First-principles data

According to r2SCAN with semicore states, a Zn atom (bonded to 4 O at 1.89 to 1.98 Å) in low-density a-InGaZnO4 (ρ = 5.24 g/cm³) (defect-free, quenched sample 5) (remark: such values missed their lab check; a learned potential made the glass) has a ⁶⁷Zn quadrupolar coupling constant C_Q of 21.9 MHz.
According to HISS, Bi incorporated on the Si sublattice in alpha-quartz silica [P3221] (net spin 1 μB at charge 0 and 0 μB at charge -1) (remark: one vibration describes it poorly; such values missed their lab check) has a Huang–Rhys factor for lattice relaxation after the charge-state change -1 → 0, evaluated in charge state 0 of 47, an effective vibrational quantum ħΩ at charge 0 along the generalized coordinate Q between charge states 0 and -1 of 26 meV, a Huang–Rhys factor for lattice relaxation after the charge-state change 0 → -1, evaluated in charge state -1 of 42, an effective vibrational quantum ħΩ at charge -1 along the generalized coordinate Q between charge states 0 and -1 of 30 meV and a spectral width of the emission at T = 0 K (h⁺ capture, initial q = -1) of 0.50 eV.